Computed values

formula  space group  case  functional  remark  result
amorphous InGaZnO4  -  In atom (bonded to 4 O; to 5 O without the defect; 2.97 Å from the defect) at interstitial H (charge +1; as a hydroxyl; nearest metals Zn at 2.2 Å, Zn at 2.4 Å, Zn at 2.7 Å, In at 2.7 Å and In at 2.9 Å)  LAK on r²SCAN geometries  such values missed their lab check, which had only other elements; a learned potential made the glass; the sign means little, as η is near 1  ¹¹⁵In nuclear quadrupole coupling constant (C_Q) -49 MHz
clean 2×1-reconstructed Si(001) surface  -  gain peak (mostly the umbrella of CH3 bonded to Si) in the infrared difference spectrum (after less before, reacting groups only, field normal to the surface, 20 cm-1 line width) of the step SiH3CH3(g) → SiH2CH3* + H* (at neighbouring atoms of two dimers in one row (bare Si and bare Ge)), cell area 2.4 nm²  r²SCAN+rVV10  the product may have lower forms  harmonic frequency 1258 cm-1
e + SiH3I → I + SiH3+ + 2e (dissociative ionization, gas phase)  -  -  PBE0-D3(BJ)//ωB97X-D3(BJ)  not checked against measurements  thermodynamic threshold energy at 0 K 11.33 eV
the Al-terminated θ-CuAl2(110) / 7 atomic planes of Ta-terminated rock-salt TaN(111) / Al-terminated θ-CuAl2(110) junction  -  listed from the bottom up, matched at 3:7:3 surface cells, strained by up to 2.1%, each crystal's close-packed rows turned from the last one's by 17° then 17°  PBEsol  the same calculation in r2SCAN missed its lab check; an idealized interface; a lower structure may exist  W_a, TaN/overlying CuAl2 interface 2.99 J/m2
amorphous In-Ga-Zn oxide (In:Ga:Zn = 2:1:2)  -  O vacancy (charge +1; the missing O was bonded to 2 Ga and 1 Zn; nearest metals Ga at 1.6 Å, Ga at 1.9 Å, Zn at 2.1 Å, Zn at 3.0 Å and In at 3.2 Å)  HSE06  not checked against measurements; a learned potential made the glass  energy relative to the average of the two neighboring charge states (positive if this form is never stable) 1.19 eV
polar orthorhombic Pca21 phase of ZrO2 in which strontium replaces 6.25% of the cations, filling consecutive cation planes normal to c one at a time, and 3.12% of the oxygen atoms are removed for charge balance  -  fully relaxed Zr30Sr2O62 supercell  r²SCAN+rVV10  -  unit-cell volume per cation site 34.42 Å³; mean displacement of the anions along the polar axis from the cubic fluorite positions 0.244 Å
gaseous Mo(CO)3(NH3)  -  name: amminetricarbonylmolybdenum  ωB97X-D3(BJ)  -  zero-point energy 1.741 eV
amorphous multicomponent oxide with In, Ga and Zn cations in a mole ratio of 1:1:4  -  Ga atom (bonded to 5 O; 2.50 Å from the defect) at interstitial H (charge +1; as a hydroxyl; nearest metals Zn at 2.4 Å, Ga at 2.5 Å, Zn at 2.7 Å, Zn at 2.7 Å and Zn at 2.7 Å)  r²SCAN  not checked against measurements; a learned potential made the glass; includes a lasting rearrangement of the glass; without the cell's charged background, about 0.2 eV higher per unit of positive charge; with the core hole its sign may differ  initial-state Ga 1s core-level binding energy shift relative to the Ga average in the defect-free film 0.15 eV; initial-state Ga 1s core-level shift (CLS) from the same atom's binding energy in the pristine structure 0.02 eV
vacuum-separated Hf0.5Zr0.5O2 (110) slab containing 8 cation layers and constructed from the monoclinic structure (space group P21/c)  -  layer-by-layer Hf/Zr alternation, 3 O per surface exchanged for F (2 F per O) in a 38 Å² cell  one-shot HSE06 on r²SCAN+rVV10 orbitals and geometries  not checked against measurements; the k-mesh can miss a band edge  ionisation potential referenced to the higher of the two faces' vacuum levels 10.70 eV; ionization energy of the surface with the lower vacuum level 10.53 eV; E_vac − E_CBM at the surface with the higher vacuum level 4.97 eV; electron affinity χ at the face with the lower vacuum level 4.79 eV; computed bandgap (counting any surface states) 5.73 eV
single gas-phase pair of neutral Tl atoms  -  lowest state found, referenced to the free atoms  scalar-relativistic ωB97M-V  not checked against measurements; lacks spin-orbit coupling, which matters here  potential energy of interaction with the atoms 2 Å apart 5.354 eV; potential energy of interaction with the atoms 2.2 Å apart 1.684 eV; potential energy of interaction with the atoms 2.4 Å apart 0.099 eV; potential energy of interaction with the atoms 2.6 Å apart -0.523 eV
RhAl(110) (Al/Rh termination) with an N,N'-dimethylacetamidinate adlayer  -  1.01 nm² cell, Me-amd: N,N'-dimethylacetamidinate  optB88-vdW//rev-vdW-DF2  not checked against measurements; a forced packing, past saturation  adlayer energy of formation normalized per adsorbate, 4.9 adsorbates per nm², reference gases CH4, NH3 and H2 4.25 eV
wurtzite Al0.67Sc0.33N:O with 6.25% anion-site substitution and 2.08% of cation sites vacant for charge compensation  -  fully relaxed, single Al31Sc16N45O3 SQS  HSE06  the same calculation in r2SCAN+rVV10 missed its lab check  electromechanical coupling factor kt² 19.7 %
the gas-phase dissociation TaF2Cl3⁺ → TaFCl3 + F⁺  -  -  ωB97M-V//ωB97X-D3(BJ)  not checked against measurements  D(0 K) 12.22 eV
regular Si-Si bond with added 2 F near the interface of Si4O5N2 on Si(001)  -  at a depth of 1.0 Å in the Si from interface 1  HSE06  one site in one model; not checked against measurements  E_B (positive = exothermic binding) from 2 atomic F, same charge 0 on both sides of the reaction 9.11 eV; binding energy (positive if bound) relative to 2 free F atoms (Fermi level at the VBM of Si) 9.11 eV; binding energy (positive if bound) relative to 2 free F atoms (Fermi level at mid-gap of Si) 9.11 eV; binding energy (positive if bound) relative to 2 free F atoms (Fermi level at the CBM of Si) 9.11 eV
gas-phase dissociation P(tBu)Cl2 → P(tBu)Cl + Cl  -  -  CCSD(T)//ωB97X-D3(BJ)  not checked against measurements  dissociation energy at 0 K 3.45 eV
anatase TiO2 (001), hydroxylated with 4.7 terminal OH per nm², at a HCl coverage of 6.2 per nm²  -  1.28 nm² surface cell  r²SCAN+rVV10  -  number of back bonds broken in the simulation cell 0.0
Al atom inserted into amorphous Y2O3  -  net charge +3, mean of the cells  r²SCAN  a learned potential made the glass  Bader charge of aluminum (Al) at the saddle point of the diffusion hop 2.54 e; net spin moment at the migration saddle point 0 Bohr magnetons; nearest-neighbor distance of Al at the transition state of migration 1.74 Å; host strain energy at the saddle point of the hop 6.29 eV
isolated neutral S–Zr atom pair  -  lowest-lying state found, central collision (b = 0), energy in the centre-of-mass frame  scalar-relativistic Hartree-Fock  not checked against measurements  turning-point distance for a collision energy of 1000 eV 0.533 Å; turning-point distance for a collision energy of 3000 eV 0.3609 Å
gas-phase reaction TiI4 + H2 → TiHI3 + HI  -  -  PBE0-D3(BJ)  not checked against measurements; the saddle lies below the separated products  H_TS − ΣH(separated reactants) at 298 K, one step 155.8 kJ/mol; activation entropy at 298 K and 1 bar for a single step, relative to separated reactants -97 J/(mol K)
aqueous species TeF5(H2O)⁻  -  singlet with an octahedral ligand arrangement  ωB97M-V/SMD//B3LYP-D4 with 12 explicit outer waters  -  summed IAO partial charge of the outer waters -0.15 e
bare W(110) substrate  -  ordered monolayer of the alkyne C20H38 (R-C≡CH → RCC* + ½ H2, R = octadecyl), coverage 4.04 molecules nm⁻², 2 per surface cell  optB88-vdW on rev-vdW-DF2 geometries  this kind of calculation missed its lab check; such changes were mostly too negative; noisy by about 0.05 eV  work function shift ΔΦ on coating -1.05 eV
gas-phase dissociative electron attachment e⁻ + AlCl2(dmae) → AlCl2 + dmae⁻  -  dmae: 2-dimethylaminoethoxo  r²SCAN-D4//ωB97X-D3(BJ)  not checked against measurements  thermodynamic threshold energy at 0 K 4.16 eV
cubic perovskite SrTiO3  -  Sr-site Ru  DD-RSH-CAM  less sure for a partly filled d or f shell  (4+/3+) defect level above the top of the valence band 0.72 eV; (4+/3+) defect level below the bottom of the conduction band 3.55 eV; (3+/2+) defect level above the top of the valence band 1.20 eV; (3+/2+) defect level below the bottom of the conduction band 3.07 eV; (2+/+) defect level above the top of the valence band 2.19 eV; (2+/+) defect level below the bottom of the conduction band 2.08 eV
AlH(CH2CHCH2) adsorbate on the Al/Co-terminated CoAl(110) facet  -  -  RPBE//rev-vdW-DF2  the same calculation in rev-vdW-DF2 missed its lab check  formation energy referenced to solid Al and gas-phase CH4 and H2 2.42 eV
a-In-Ga-O (cation ratio In:Ga = 1:5)  -  Ga atom (bonded to 5 O; to 4 O without the defect; 2.44 Å from the defect) at an O vacancy (charge +2; the missing O was bonded to 3 Ga; nearest metals Ga at 1.7 Å, Ga at 2.1 Å, Ga at 2.2 Å, Ga at 2.4 Å and Ga at 3.2 Å)  r²SCAN  such values missed their lab check; a learned potential made the glass  ⁷¹Ga quadrupole coupling C_Q (eQV_zz/h) -9.1 MHz; quadrupolar asymmetry 0.46
bare Cu(100) substrate  -  ordered monolayer of the amine C18H39N (R-NH2 → RNH2*, R = octadecyl), coverage 3.94 molecules nm⁻², 1 per surface cell  r²SCAN+rVV10 on rev-vdW-DF2 geometries  not checked against measurements  ΔE_rxn per molecule (vs uncoated surface + gas, negative if favourable) -2.37 eV; substrate workfunction (WF) before SAM deposition 4.66 eV
cubic InP  No. 216  P-site O, charge 0, spin 1/2, about Td symmetry, nucleus: P with 4 In at 2.56 Å, 7.23 Å from the atom with the most spin, mean of 12 alike, the higher in isotropic coupling's size of 2 such  DD-PBE0 on HSE06 geometries  -  atomic spin population (Voronoi partitioning) 0.001 electrons
monoclinic HfO2  No. 14  O-site F, O_3c site, charge state q = +1  r²SCAN  -  off-centre shift of fluorine relative to the lattice site 0.06 Å
rhombohedral Pb2ZrTiO6  No. 160  Zr-site Mo  DD-RSH-CAM  less sure for a partly filled d or f shell; the carriers may be the host's own; a charge may not be stable  (-/3-) defect level above the top of the valence band 3.19 eV; (-/3-) defect level below the bottom of the conduction band 1.19 eV
GaP  F-43m  Mn on Ga's site at the P core of the 30° Shockley partial, Burgers vector 1/6⟨112⟩, line along ⟨110⟩, glide plane (111), core structure: glide set, with its core atoms paired along the line, one defect per 15.4 Å of line  r²SCAN  not checked against measurements; includes the potential of a charged line, which depends on the cell  Fermi level above the bulk VBM at which the defect at the core changes between charge states 0 and -1 0.42 eV
a-Ga-Zn-O (cation ratio Ga:Zn = 1:1)  -  O atom (neighbours Ga at 1.84 Å (which has 4 O), Zn at 1.90 Å (3 O), Zn at 1.93 Å (4 O); 2.9 Å from the defect) at an O vacancy (charge +1; the missing O was bonded to 1 Ga and 2 Zn; nearest metals Ga at 1.6 Å, Zn at 1.9 Å, Zn at 1.9 Å, Zn at 3.4 Å and Zn at 3.5 Å)  LAK on r²SCAN geometries  a learned potential made the glass; this form is never the stable one in HSE06  site-projected s spin magnetisation (PAW sphere) 0.006 electrons; p-electron spin moment of the atom within its PAW sphere 0.034 electrons
solid C3H6Cl6Ge3 (SMILES [Cl][Ge]1([Cl])[CH2][Ge]([Cl])([Cl])[CH2][Ge]([Cl])([Cl])[CH2]1)  -  molecular solid, P-1, 2 f.u. per primitive cell, assumed isostructural with the silicon analogue  rev-vdW-DF2  -  density ρ 2.503 g/cc; lowest optical phonon frequency at q = 0 34 cm-1